With AM05, we obtain for the (11-20) surface of NiAgF2 [R-3m] (4.4 Å film) a net magnetization of 0.4 μB per atom.
Calculations on the (11-20) surface of CaSb [P63/mmc] (14.2 Å film) with DFT (LDA) (remark: doubtful: the k-mesh, or the interpolation on it, may be too coarse) yield an E_surf of 0.7 J/m².
Calculations on Al7CoCu2Rh [C2] with DFT-PBEsol yield a formation energy per atom of -0.4 eV per atom.
With r2SCAN+D3(BJ), we obtain for a (010)-oriented KNa2P surface [Pmmn] (16.0 Å slab) an ionization energy of 2.6 eV.
Calculations on a (010)-oriented As6Ca3HfSc2 surface [C2/m] (11.8 Å slab) with DFT-r2SCAN yield an ionization energy of 4.2 eV.
With PBEsol+D3(BJ), we obtain for BaGeN2 [I-42d] a computed bandgap of 2.5 eV.
Calculations on the point defect Ta_{W} in Mo3W [P2/m] (1 in every 8 substituted) with DFT-r2SCAN yield a cell length a of 2.739 Å, a b-axis length of 4.464 Å, a lattice constant c of 5.235 Å, a ⟨d⟩ from the doped site to its 8 NNs of 2.755 Å and a lattice volume change on a per-atom basis of 0.349 %.
With rVV10, we obtain for MnRuSe2 [P-4m2] an electronic DOS in a window of about ±0.2 eV centered on the Fermi energy of 0.541 states/eV per atom, an average band velocity magnitude at E_F of 3.339 10⁵ m/s, a spin polarization P close to the Fermi level of -4.13 %, an isotropic shear modulus μ (Hill approximation) of 22.70 GPa, a polycrystalline Young's modulus (Hill) of 57.37 GPa and a stiffness matrix element C11 of 97.47 GPa.
Calculations on a (010)-oriented O4TiZr surface [P2/c] (10.2 Å slab) with DFT-PBEsol yield a mean distance to the closest neighbouring atom of 1.905 Å, a film thickness measured between the outermost atomic centers of 9.549 Å and a minimum interatomic distance of 1.818 Å.
With DFT-r2SCAN, we obtain for the point defect O_{i}^0 in C2SiZr3 [P6_3/mmc] (supercell size: 36 atoms) a largest host-atom relaxation distance of 0.602 Å.
With DFT-r2SCAN, we obtain for the point defect Va_{Hf}^0 (site 2 of 2) in Hf2Se8VZr [P2/m] (supercell size: 24 atoms) an electronic DOS in a window of about ±0.4 eV centered on the Fermi energy of 0.359 states/eV per atom, a spin polarization P close to the Fermi level of 45.95 % and a maximum local spin moment of 1.487 Bohr magnetons.
With DFT-HSE06, we obtain for the point defect Va_{Sr}^0 in CuF6Sr2 [Cmce] (supercell size: 36 atoms) a computed energy separation between the highest filled and lowest empty states of 0.474 eV and a maximum local spin moment of 0.816 Bohr magnetons.
Calculations on a (001)-oriented Hf2Ir surface [I4/mmm] (20.8 Å slab) with DFT-PBEsol yield an electronic DOS in a window of about ±0.2 eV centered on the Fermi energy of 0.776 states/eV per atom.
Calculations on CaGaIn3Ti2 [Fmm2] with SCAN+rVV10 yield a volume of 21 Å3/atom.
Calculations on the point defect Al_{Cu}^0 (next to 3 Al, 1 Co, 3 Cu and 4 Hf) in Al2CoCu3Hf2 [P3m1] (supercell size: 32 atoms) with DFT-PBEsol yield an electronic DOS in a window of about ±0.4 eV centered on the Fermi energy of 0.451 states/eV per atom.
With DFT-r2SCAN, we obtain for Nb11PdSe16 [Pm] a cell length a of 10.07 Å, a b-axis length of 7.014 Å and a lattice constant c of 10.14 Å.